Computed values

ωB97M-V/SMD//B3LYP-D4 gives aqueous silicon–hydrogen bond oxidation in the SiH2(SiH3)–H cluster model of Si with H2SO5 as the oxidizer (extra explicit H2O: 3, etchant: 1 M and preassociated, oxidation: single-step) (remark: this method missed its lab check; B3LYP-D4 and ωB97M-V disagree, so the saddle may be misplaced; probably too high, as this functional overestimates saddles with a long O-O bond) a gas-phase electronic part of the Gibbs energy barrier at 25 °C of 107.6 kJ/mol, a continuum solvation part of the Gibbs energy barrier at 25 °C of 2.7 kJ/mol, a zero-point part of the Gibbs energy barrier at 25 °C of -8.8 kJ/mol, a thermal enthalpy part of the Gibbs energy barrier at 25 °C of 4.9 kJ/mol and an entropic (-TΔS) part of the Gibbs energy barrier at 25 °C of 36.6 kJ/mol. ωB97M-V/SMD//B3LYP-D4 predicts that the oxidative attack of H2O2 on the Si–Si bond of SiH(SiH3)2–SiH3 (a cluster representing silicon) in water ([etchant] = 1 mol/L, no additional explicit waters, single-step oxidation) (remark: this method missed its lab check) has a gas-phase electronic part of the Gibbs energy barrier at 25 °C of 159.1 kJ/mol, a continuum solvation part of the Gibbs energy barrier at 25 °C of -47.1 kJ/mol, a zero-point part of the Gibbs energy barrier at 25 °C of 6.1 kJ/mol, a thermal enthalpy part of the Gibbs energy barrier at 25 °C of -0.8 kJ/mol and an entropic (-TΔS) part of the Gibbs energy barrier at 25 °C of 42.2 kJ/mol. ωB97M-V/SMD//B3LYP-D4 predicts that H2O2/F⁻ oxidation of the Si-Si bond in the silicon cluster model SiH2F-SiH3, in water (extra explicit H2O: 3, etchant: 1 M and preassociated, oxidation: multistep) (remark: this method missed its lab check) has a gas-phase electronic part of the Gibbs energy barrier at 25 °C of 73.2 kJ/mol, a continuum solvation part of the Gibbs energy barrier at 25 °C of 3.7 kJ/mol, a zero-point part of the Gibbs energy barrier at 25 °C of -13.4 kJ/mol, a thermal enthalpy part of the Gibbs energy barrier at 25 °C of -0.7 kJ/mol and an entropic (-TΔS) part of the Gibbs energy barrier at 25 °C of -2.7 kJ/mol. ωB97M-V/SMD//B3LYP-D4 predicts that Si–Si bond breaking by F⁻ attack on SiH(SiH3)2-SiH3 in water (cluster model for Si) (extra explicit waters: 2, etchant: 1 M, mechanism: associative) (remark: this method missed its lab check) has a gas-phase electronic part of the Gibbs energy barrier at 25 °C of -48.1 kJ/mol, a continuum solvation part of the Gibbs energy barrier at 25 °C of 92.2 kJ/mol, a zero-point part of the Gibbs energy barrier at 25 °C of 1.3 kJ/mol, a thermal enthalpy part of the Gibbs energy barrier at 25 °C of 1.5 kJ/mol and an entropic (-TΔS) part of the Gibbs energy barrier at 25 °C of 47.4 kJ/mol. ωB97M-V/SMD//B3LYP-D4 predicts that aqueous-phase Si-N cleavage by HF + H3PO4 in Si(NHSiH3)(OH)2-NHSiH3 (SiN cluster model) (1 M pre-complexed etchant, +3 explicit H2O, associative route) (remark: this method missed its lab check; ωB97M-V's Si-N barriers are far below those from measured etch rates) has a gas-phase electronic part of the Gibbs energy barrier at 25 °C of -63.3 kJ/mol, a continuum solvation part of the Gibbs energy barrier at 25 °C of 26.9 kJ/mol, a zero-point part of the Gibbs energy barrier at 25 °C of 12.5 kJ/mol, a thermal enthalpy part of the Gibbs energy barrier at 25 °C of -4.5 kJ/mol and an entropic (-TΔS) part of the Gibbs energy barrier at 25 °C of 67.0 kJ/mol. ωB97M-V/SMD//B3LYP-D4 predicts that the breaking of the Si–O linkage by the H2F3⁻ ion in water for phosphosilicate glass modeled as the Si(OH)3-OPO(OH)2 cluster (extra explicit waters: 3, etchant: 1 M, mechanism: associative) (remark: this method missed its lab check) has a gas-phase electronic part of the Gibbs energy barrier at 25 °C of 47.3 kJ/mol, a continuum solvation part of the Gibbs energy barrier at 25 °C of -17.0 kJ/mol, a zero-point part of the Gibbs energy barrier at 25 °C of 1.4 kJ/mol, a thermal enthalpy part of the Gibbs energy barrier at 25 °C of -3.5 kJ/mol and an entropic (-TΔS) part of the Gibbs energy barrier at 25 °C of 9.0 kJ/mol. ωB97M-V/SMD//B3LYP-D4 gives the aqueous cleavage of the Ga-O bond of [Ga(OH)3-OSi(OH)3]⁻ (a cluster model of a silicate of Ga) by OH⁻ (3 further explicit waters, etchant at 1 mol/L, hydrolysis) (remark: this method missed its lab check; continuum solvation is poor at so high a charge; the metal has fewer neighbors than in many solids, so may react far more easily than its film; the metal may hold too few waters; ωB97M-V's barriers on metals are below measured ones; forms with a further bridge, which can be much lower, were left out) a gas-phase electronic part of the Gibbs energy barrier at 25 °C of 45.9 kJ/mol, a continuum solvation part of the Gibbs energy barrier at 25 °C of -16.3 kJ/mol, a zero-point part of the Gibbs energy barrier at 25 °C of -4.3 kJ/mol, a thermal enthalpy part of the Gibbs energy barrier at 25 °C of -1.1 kJ/mol and an entropic (-TΔS) part of the Gibbs energy barrier at 25 °C of 5.1 kJ/mol. ωB97M-V/SMD//B3LYP-D4 gives Si–N bond cleavage in water of the SiON model cluster Si(OSiH3)(NH2)2–NHSiH3 by F⁻ accompanied by NH4⁺ (1 M pre-complexed etchant, +3 explicit H2O, associative route) (remark: this method missed its lab check; probably overstates the barrier, as another protonated group would leave first; ωB97M-V's Si-N barriers are far below those from measured etch rates) a gas-phase electronic part of the Gibbs energy barrier at 25 °C of 90.8 kJ/mol, a continuum solvation part of the Gibbs energy barrier at 25 °C of -27.1 kJ/mol, a zero-point part of the Gibbs energy barrier at 25 °C of -10.2 kJ/mol, a thermal enthalpy part of the Gibbs energy barrier at 25 °C of -2.5 kJ/mol and an entropic (-TΔS) part of the Gibbs energy barrier at 25 °C of 5.3 kJ/mol.